When the product complex for the gas-phase silylation reaction RhCl3 + SiH2Cl2 → Rh(SiHCl2)Cl2 + HCl (multiplicity: singlet) is calculated with ωB97X-D3(BJ), the d(Rh–Cl) of the additional bond between the reactants is 3.17 Å, the Mayer bond order of the additional Rh–Cl bond between the two reactants is 0.12 and the sum of Hirshfeld charges on the atoms of the first reactant is -0.13 e.